CO<sub>2</sub>(ads) on freestanding ML-WSe<sub>2</sub> (intact molecule, surface coverage 0.66 nm^-2) was studied in r²SCAN+rVV10, where its closest-contact distance between adsorbate C and surface Se atoms not bonded to each other equals 3.51 Å and its largest C-O bond length change upon adsorption equals 0.001 Å.